When 99Ru Mössbauer spectroscopy of RuCoLa2 (P21/m, No. 11) is calculated with r²SCAN, the Ru Mössbauer isomer shift with respect to ruthenium metal is 0.22 mm/s, the Ru quadrupole coupling constant is 0.55 mm/s, the Vzz(Ru) is 7.12 ×10²¹ V/m² and the EFG asymmetry (Ru) is 0.91.